Computed values

When monoclinic HfSi4Ti2W (space group Pm, monoclinic) ((010)-plane biaxial strain: +3%) is calculated with SevenNet-l3i5 (machine-learned potential), the energy relative to the unstrained cell is 14.85 meV/atom and the mean in-plane stress, positive in tension is 4.931 GPa.

When orthorhombic HfN4TiZr2 (space group Pmm2, orthorhombic) ([100] axis strained uniaxially by +0.75%) is calculated with PET-MAD-S 1.6 (machine-learned potential), the energy relative to the unstrained cell is 0.592 meV/atom and the uniaxial stress, positive in tension is 2.209 GPa.

We ran EAM (force field) on cubic FeNi6Pt (space group Fm-3m, cubic) ((111)-plane biaxial strain: -1%) and found that its energy relative to the unstrained cell is 2.829 meV/atom and its mean in-plane stress, positive in tension is -4.195 GPa.

We ran DFT-r2SCAN on perovskite potassium zinc fluoride ([001] axis strained uniaxially by -1.5%) and found that its energy relative to the unstrained cell is 1.321 meV/atom and its uniaxial stress, positive in tension is -2.003 GPa.

We ran CHGNet 0.3.0 (machine-learned potential) on a 2D sheet of In6SSe5 (uniaxial strain of +1% parallel to the shortest primitive vector) and found that its energy relative to the unstrained cell is 0.200 meV/atom and its uniaxial stress, positive in tension is 0.175 N/m.

We ran PET-MAD-S 1.6+D3(BJ) (machine-learned potential) on trigonal ClCuPSb (space group P3m1, trigonal) (-2.25% biaxial strain in (0001), no Poisson relaxation) and found that its energy relative to the unstrained cell is 7.416 meV/atom and its mean in-plane stress, positive in tension is -2.655 GPa.

When HfNb3N4 (space group P-6m2) (-1.5% biaxial strain in the (10-10) plane) is calculated with PET-OMAD-S (machine-learned potential), the energy relative to the unstrained cell is 7.948 meV/atom and the mean in-plane stress, positive in tension is -8.067 GPa.

When rhombohedral Co2CrFe3O8 (space group R-3m, rhombohedral) ((0001)-plane biaxial strain: -1.5%) is calculated with rigid-ion Morse (force field), the energy relative to the unstrained cell is 4.922 meV/atom and the mean in-plane stress, positive in tension is -5.170 GPa.

We ran PET-MAD-S 1.6 (machine-learned potential) on rutile GeO2 (space group P42/mnm) (+1.6% uniaxial strain along [100]) and found that its energy relative to the unstrained cell is 1.617 meV/atom and its uniaxial stress, positive in tension is 3.352 GPa.

When InGaAsSb (space group Pmm2) (+2.4% uniaxial strain along [100]) is calculated with PET-OMAD-S (machine-learned potential), the energy relative to the unstrained cell is 3.354 meV/atom and the uniaxial stress, positive in tension is 1.521 GPa.

We ran HSE03 on trigonal Cu2GaInO4 (space group P-3m1, trigonal) ((10-10)-plane biaxial strain: +1.6%) (remark: doubtful: it includes the strain energy of another functional's geometry) and found that its energy relative to the unstrained cell is 11.28 meV/atom.

When rhombohedral Ca3WO6 (tricalcium tungstate) (space group R-3, rhombohedral) ((0001)-plane biaxial strain: +2%) is calculated with DFT-PBEsol, the energy relative to the unstrained cell is 5.696 meV/atom and the mean in-plane stress, positive in tension is 3.555 GPa.